First-principles data

L12-ordered Au3Cu | DFT-LDA | mean Fermi speed: 8.213 10⁵ m/s
Ca2BiTaO6 (space group C2/m) | r²SCAN | orientationally averaged effective hole mass (harmonic average): 0.574 m_e | total-energy difference E − E_Amm2: -125.6 meV atom⁻¹